Nb1 Ta8 (space group I4/mmm) by PET-OMat-S (machine-learned potential) → bulk modulus B 186 GPa